Calculations on Hf2CoRhSb2 (space group I-42d, no. 122) with DFT (r2SCAN) yield a B0 of 153 GPa.
With PBEsol, with HSE06's band energies, we obtain for chalcopyrite CuBS2 (carriers: holes) an acoustic-phonon share of the inverse hole mobility 1/μh (nearest 5%) of 10 % and a HSE06 valence-band density-of-states mass of 0.80 m_e.
Calculations on rhombohedral LaOF with DFT (r2SCAN) yield a magnetization M of 0.00 μB/atom.
With Meep, on r²SCAN, we obtain for HfTa7Ge8As7Se (space group Pm, no. 6) an extinction ratio of the wire-grid polariser at a wavelength of 365 nm of 55.2 dB and a WGP transmittance at 365 nm of 59 %.